Calculated properties

crystal & system & method & remark & initial-state ΔBE(O 1s) vs. the O mean in the defect-free film [eV] & initial-state contribution to the O 1s binding energy shift, referenced to the same atom with no defect present [eV] \\
\hline
amorphous InGaZnO4 of low density (5.53 g/cm³) & O atom (bonded to 2 Ga and 1 Zn; 2.59 Å from the defect) at an O vacancy holding one H (charge +1; as H on metal; the missing O was bonded to 1 Ga and 2 Zn; nearest metals Ga at 1.7 Å, Zn at 1.8 Å, Zn at 2.4 Å, Zn at 3.3 Å and Zn at 3.4 Å) & DFT-r2SCAN & not checked against measurements; a learned potential made the glass; without the cell's charged background, about 0.2 eV higher per unit of positive charge; with the core hole its sign may differ & 0.32 & -0.09 \\